First-principles data

the reactant complex of the gas-phase reaction HfCp2Cl2 + Si(NH2)3 → HfCp2Cl + SiCl(NH2)3, doublet; second reactant: a molecular model of a K centre, which is a threefold Si with an unpaired electron; surface modeled: silicon nitride | PW6B95-D3(BJ)//ωB97X-D3(BJ) (remark: not checked against measurements; strong spin-orbit coupling is left out) | 298 K enthalpy referenced to the isolated reactants: -33.0 kJ mol⁻¹
product complex for the gas-phase silylation reaction Al(CH3)2Cl + SiH4 → Al(SiH3)(CH3)2 + HCl, singlet | PBE0-D3(BJ)//ωB97X-D3(BJ) (remark: not checked against measurements) | 298 K enthalpy referenced to the isolated reactants: 131.2 kJ mol⁻¹
reactant complex (RC) of the protolysis NbBr5(g) + HCOOH(g) → Nb(HCOO)Br4(g) + HBr(g), singlet | PW6B95-D3(BJ)//ωB97X-D3(BJ) (remark: not checked against measurements) | 298 K enthalpy referenced to the isolated reactants: -69.6 kJ mol⁻¹
the reactant complex of the gas-phase protolysis Ir(acac)3 + HCl → Ir(acac)2Cl + Hacac, singlet; Hacac: acetylacetone (enol), acac: acetylacetonate | ωB97M-V//ωB97X-D3(BJ) (remark: not checked against measurements) | 298 K enthalpy referenced to the isolated reactants: -33.9 kJ mol⁻¹
reactant complex of the gas-phase ligand exchange Ni(acac)2 + BH3 → NiH(acac) + BH2OC(CH3)(CHC(CH3)(O)), triplet; acac: acetylacetonate | ωB97M-V//ωB97X-D3(BJ) (remark: not checked against measurements; a ground state's spin is unsure) | 298 K enthalpy referenced to the isolated reactants: -100.0 kJ mol⁻¹
an intermediate of the gas-phase ligand exchange TiBr4 + AlI3 → TiBr3I + AlBrI2, singlet, with both the old and the new bonds | PW6B95-D3(BJ)//ωB97X-D3(BJ) (remark: not checked against measurements) | 298 K enthalpy referenced to the isolated reactants: -53.2 kJ mol⁻¹
an intermediate of the gas-phase ligand exchange Rh(CH2CHCH2)(CO)2 + Al(CH3)3 → Rh(CH3)(CO)2 + Al(CH2CHCH2)(CH3)2, singlet, with both the old and the new bonds | r2SCAN-D4//ωB97X-D3(BJ) (remark: not checked against measurements) | 298 K enthalpy referenced to the isolated reactants: -12.4 kJ mol⁻¹
gas-phase ligand-exchange intermediate (reactants Al(CH3)2Cl + Al(C2H5)3, products Al(C2H5)(CH3)2 + Al(C2H5)2Cl), singlet, with both the old and the new bonds | PBE0-D3(BJ)//ωB97X-D3(BJ) (remark: not checked against measurements) | 298 K enthalpy referenced to the isolated reactants: -106.9 kJ mol⁻¹